Simulation summary

optB86b-vdW gives a single WS2 sheet placed on a single polar sheet of CuInP2S6 (2×2/1×1 stack, matching strain applied to the polar layer, its polarization P switched away → toward WS2) (remark: not checked against measurements) an energy change ΔE of -1.50 meV/Å², a change in the electrostatic potential jump across the slab (upper minus lower vacuum) of 0.830 V, a shift of the WS2 valence band maximum relative to that of the polar layer of -0.376 eV, a variation of the conduction band offset (CBO), taken as WS2 minus the polar layer of -0.451 eV and a change in the average electrostatic potential at the WS2 atoms relative to that at the polar-layer atoms of 0.401 V.
r2SCAN-D4//ωB97X-D3(BJ) gives the gas-phase dissociative electron attachment e⁻ + SnCl(NMe2) → SnCl + NMe2⁻ (remark: not checked against measurements) a 0 K thermochemical threshold energy of 2.23 eV.
RPBE gives Ir on Si's site in MoSi2 in I4/mmm (remark: not checked against measurements) a formation energy relative to the most stable Ir site in the extreme Mo-rich limit, where a native defect has zero formation energy of 0.00 eV, a formation energy relative to the most stable Ir site in the extreme Si-rich limit, where a native defect has zero formation energy of 6.29 eV and a formation energy above that of the most favorable Ir site, for chemical potentials at the middle of their allowed range of 2.27 eV.
a collision-limit estimate on CCSD(T)//PBE0-D3(BJ) predicts that the gas-phase reaction TeHCl → TeCl + H (remark: not checked against measurements; spin-orbit coupling is treated only roughly) has a log10(k∞,max/s⁻¹) at 200 °C of -12.8, a log10(k∞,max/s⁻¹) at 300 °C of -7.8 and a log10(k∞,max/s⁻¹) at 400 °C of -4.3.
ωB97M-V//ωB97X-D3(BJ) gives OsI4⁻(g) → OsI3(g) + I⁻(g) (remark: not checked against measurements) a ΔE of dissociation at 0 K of 2.55 eV.
rev-vdW-DF2 gives CO on Ni-terminated delta-Ni2Si(100) (axes b < a < c) (remark: this method missed its lab check on binding energies) a harmonic-oscillator adsorption free energy at 10 Pa, 200 °C of -0.70 eV, a harmonic-oscillator adsorption free energy at 10 Pa, 300 °C of -0.48 eV and a harmonic-oscillator adsorption free energy at 10 Pa, 400 °C of -0.25 eV.
DFT (r2SCAN) gives an AsGaIn≡As• centre near the interface of Al2O3 on As-terminated In0.5Ga0.5As(001) (1.3 Å into the In0.5Ga0.5As from interface 1, the upper As-terminated (001) face of In0.5Ga0.5As against Al2O3, total charge 0, reaction: As• + H2 → As-H + H) (remark: one path at one site in one model; the released atom ends up bonded, not free; the reactants have a lower arrangement; not checked against measurements) a forward activation energy of 0.98 eV.
HSE06 on r2SCAN+rVV10 geometries gives AlN (wurtzite), Lu content 33.3% of cation sites ((0001) growth plane, -1% biaxial strain, disorder represented by a single quasi-random Al32Lu16N48 supercell) (remark: this method missed its lab check) a computed VBM–CBM gap (counting any defect levels) of 4.35 eV.
transition-state theory on ωB97M-V//r2SCAN+rVV10 gives the reaction MoOF4 → MoOF3* + F* (opening one of the surface's Si-O bonds) on methylated amorphous SiO2 with 2.8 × 10¹⁴ Si-CH3/cm² and 1.4 × 10¹⁴ OH/cm² (SiOCH model) (cell footprint 1.45 nm², gas pressure set to 10 Pa) (remark: r2SCAN+rVV10 missed its lab check on sticking probabilities; a higher saddle may lie on the way; one patch of a glass that a learned potential made; the product can fall back, so it assumes a further step that takes 1 s; the slab may have a lower form; with estimated vibrations) a log₁₀ of the net reaction rate per surface site (s⁻¹) at 150 °C, side reactions ignored of -12.5, a log₁₀ of the net reaction rate per surface site (s⁻¹) at 250 °C, side reactions ignored of -12.7, a log₁₀ of the net reaction rate per surface site (s⁻¹) at 350 °C, side reactions ignored of -12.9 and a log₁₀ of the net reaction rate per surface site (s⁻¹) at 450 °C, side reactions ignored of -13.0.
HSE06-D3//r2SCAN+rVV10 predicts that adsorption system of AlCl3 on hydroxylated HfO2(001) (monoclinic phase), 7.6 bridging OH nm^-2 (undissociated, 0.95 molecules/nm²) (remark: not checked against measurements; at best metastable, as a reacted form is lower in r2SCAN+rVV10) has a binding energy relative to ½ Al2Cl6 (negative = more stable than ½ Al2Cl6) of -2.29 eV.
DD-RSH-CAM gives La on Si's site in α-Si3N4 in P31c (on the 6c site with 4 N neighbours at a mean 1.74 Å) (remark: the carriers may be the host's own; this method missed its lab check on levels) a no-phonon line energy for electron trapping by the defect in charge state 0 of 4.17 eV, a lattice reorganization energy λ (e⁻ capture, initial q = 0) of 1.06 eV, an average phonon energy ⟨ħω⟩ for electron trapping at a defect of charge 0 of 92 meV, a HR factor S, lower limit (e⁻ capture, charge state 0) of 11.6, a classical energy barrier to non-radiative electron capture by the defect in charge state 0 of 2.28 eV and a vertical emission energy for radiative electron capture by the 0 state of 3.11 eV.
rev-vdW-DF2 gives the reaction TiCpNCl2* → TiCpNCl* + Cl* on N/Ti-terminated TiN(100) (remark: this method missed its lab check) an activation barrier relative to the adsorbed reactant of 0.53 eV.